## amorphous InGaZnO4, O atom (bonded to 1 In, 1 Ga and 2 Zn; 3.53 Å from the defect) at interstitial H (charge +1; as a hydroxyl; nearest metals Ga at 2.5 Å, Zn at 2.6 Å, Zn at 2.7 Å, In at 2.7 Å and Zn at 3.1 Å)
HSE06 on r2SCAN geometries results
remark: such values missed their lab check; a learned potential made the glass
¹⁷O quadrupolar coupling constant C_Q: 3.52 MHz